DFT results

[hybrid DFT (HSE06)] beta-sodium disulphide: calculated energy gap = 2.4 eV
[r2SCAN+rVV10] HfO2 (hafnium dioxide) in P42/nmc, (201) slab: specific surface energy = 1.6 J m⁻²
[DFT (r2SCAN)] Mg3Ag7Hg2 in P4/mmm: incompressibility = 78 GPa
[hybrid DFT (HSE06)] Ag2SiS3 in P21/c: calculated smallest valence-to-conduction band separation at the same k-point = 2.72 eV, calculated Eg^SOC = 2.51 eV